Calculations on the O6Os2Sr (10-11) surface in No. 162 (10.2 Å thick layer) with r²SCAN+D3(BJ)-ATM yield a work function of 4.53 eV.

With PBEsol, we obtain for a (110) film of Ba2Pt3 (about 7 Å thick) an a-axis length of 5.916 Å, a unit-cell parameter b of 8.470 Å, an average nearest-neighbor distance of 2.767 Å and a z_max − z_min of the atomic positions of 6.500 Å.